{"formula": "YTiN", "sg": "P4/nmm, No. 129", "xc": "DFT (r2SCAN)", "lowest zone-centre optic mode frequency (negative when imaginary) [1/cm]": 146.6}